Calculated properties

AlBNSb (P-6m2) was studied in PET-MAD-S 1.6+D3(BJ) (machine-learned potential), where its C44 equals 0.88 GPa. Within DFT (PBEsol), Sn2CGe (P3m1) is found to have a C44 of 33.19 GPa.